We ran r2SCAN on Ni6PdFe5 in Cmmm, orthorhombic and found that its density of states within about 0.4 eV of the Fermi level is 0.660 states/eV per atom, its spin polarisation near the Fermi level is -57.15 % and its largest spin moment on one atom is 3.018 μB.

We ran r²SCAN+rVV10 on RhMnNi2Se8 in C2/m (at 4 GPa) (remark: not the ground state) and found that its density of states within about 0.4 eV of the Fermi level is 0.353 states/eV per atom, its spin polarisation near the Fermi level is 4.63 % and its largest spin moment on one atom is 3.236 μB.

We ran MGGAC on Ni4FeV in Cmmm, orthorhombic (cell parameters taken from VFePd4) and found that its density of states within about 0.4 eV of the Fermi level is 1.093 states/eV per atom, its spin polarisation near the Fermi level is 9.31 % and its largest spin moment on one atom is 3.333 μB.

When CoRu8Nb2Ta in Cm, monoclinic (biaxial ε∥ = -1%, (001) plane) is calculated with PBEsol, the density of states within about 0.4 eV of the Fermi level is 1.103 states/eV per atom, the energy relative to the unstrained cell is 5.627 meV/atom and the mean in-plane stress, positive in tension is -6.348 GPa.